| crystal | space group | case | functional | result |
|---|---|---|---|---|
| Co-Au-Ag-Sn compound CoAuAg4Sn6 | P-3m1, no. 164 | - | DFT-r2SCAN | DOS near E_F (about ±0.4 eV) 0.438 states/eV per atom |
| Ti3TaCo4Al4 | Pmm2 | +1% biaxial strain in the (001) plane | DFT-PBEsol | DOS near E_F (about ±0.4 eV) 1.033 states/eV per atom; E_strained − E_unstrained 1.680 meV/atom; direction-averaged in-plane stress σ_ip (positive for tension) 1.778 GPa |
| Nb2Pt2Se5Te3 | P3m1 | - | r²SCAN+rVV10 | DOS near E_F (about ±0.4 eV) 0.414 states/eV per atom |
| sigma-Ta2Al | - | +1% axial strain along [100] at fixed cross-section | DFT-PBEsol | DOS near E_F (about ±0.4 eV) 0.635 states/eV per atom; E_strained − E_unstrained 1.692 meV/atom; axial stress under uniaxial loading (tensile positive) 3.285 GPa |